First-principles data

DFT (r2SCAN) predicts that a neutral vacancy on the indium sublattice in ordered AuIn0.5Al0.5 (P21/m, no. 11) (In-rich) has a defect formation enthalpy ΔHf of 1.1 eV.